DFT results

monoclinic HfO₂, Fe replacing Hf (FeHf), charge +2, spin 3, about C1 symmetry, nucleus: Fe with 6 O at 1.80 to 2.21 Å, part of the defect and with the most spin by DD-PBE0 on HSE06 geometries (remark: transition-metal guests' couplings missed their lab check; a lower, rearranged state exists; the orbital term is left out, and may be large) → isotropic hyperfine constant a of iron-57 -9.06 MHz, iron-57 axial hyperfine constant (A∥ − A_iso)/2 2.26 MHz